First-principles data

With G₀W₀@r2SCAN (with r2SCAN's spin-orbit coupling added), we obtain for rhombohedral Bi2 Pb1 Se4 in #166 a theoretical minimum direct band gap (G0W0+SOC) of 0.30 eV and a theoretical energy difference between the lowest direct and fundamental quasiparticle gaps (G₀W₀ including spin–orbit coupling) of 0.00 eV.